DFT results

calcite-type scandium orthoborate by r2SCAN -> crystallographic density Dx 3.44 g/cm3, formation energy with respect to competing phases -18 meV atom⁻¹, atomization energy per atom 7.02 eV/atom; vs experiment: density 3.47 g/cm³ (calcite, X-ray)
LaBeBO4 (P6_3) by r2SCAN -> crystallographic density Dx 5.11 g/cm3, formation energy with respect to competing phases 72 meV atom⁻¹, atomization energy per atom 6.78 eV/atom
AlB2-type gadolinium disilicide by r2SCAN -> crystallographic density Dx 6.11 g/cm3, formation energy with respect to competing phases 39 meV atom⁻¹, atomization energy per atom 5.03 eV/atom, DOS at EF 0.34 per eV per atom; vs experiment: GdSi2 (phase not stated): density 6.4 g/cm³
KFe3CuAs4 (P2) by r2SCAN+rVV10 -> crystallographic density Dx 4.61 g/cm3, formation energy with respect to competing phases 124 meV atom⁻¹, atomization energy per atom 3.69 eV/atom, DOS at EF 0.46 per eV per atom
RbAuUSe3 (Cmcm) by r2SCAN+rVV10 -> crystallographic density Dx 7.48 g/cm3, formation energy with respect to competing phases -32 meV atom⁻¹, atomization energy per atom 4.36 eV/atom
NdPd6Pb (P4/mmm) by r2SCAN -> crystallographic density Dx 11.74 g/cm3, formation energy with respect to competing phases 9 meV atom⁻¹, DOS at EF 0.26 per eV per atom
La2NCl3 (Ibam) by PBE -> crystallographic density Dx 4.39 g/cm3, atomization energy per atom 5.25 eV/atom
CsLaAl4Si4 (P-3m1) by r2SCAN -> crystallographic density Dx 3.36 g/cm3, atomization energy per atom 4.03 eV/atom, DOS at EF 0.195 per eV per atom